First-principles data

| Crystal | System | Method | Remark | Forward barrier from the adsorbed state [eV] | TS energy relative to isolated reactants [eV] | Reverse energy barrier from the product state before desorption [eV] | Overall Ea (max. rise from any state to a later state, incl. desorption) [eV] |
|---|---|---|---|---|---|---|---|
| Si(100)-(2×1), with one H on each dimer atom | reaction Si-H* + Si2Cl6 → Si-Cl* + SiH(SiCl3)Cl2 (ligand's swap with surface hydrogen; SiCl3 = trichlorosilyl), 1.18 nm² cell | HSE06-D3(BJ)//r2SCAN+rVV10 with a ωB97M-V cluster correction | not checked against measurements | 1.67 | 1.00 | 1.54 | 1.67 |